γ-FeO(OH) (Cmc21), (041) surface / r²SCAN+U+rVV10 (remark: may be polar) / γ_surf: 0.94 J m-2 [lab value: FeO(OH) (lepidocrocite (γ), Cmcm): mean surface energy = 0.62 J/m² (surface enthalpy, unhydrated surface)]